Calculated properties

When hexagonal Th$_{2}$Sn (space group P6$_{3}$/mmc) is calculated with DFT (r2SCAN), the magnetic moment per atom is 0.00 μ_B/atom.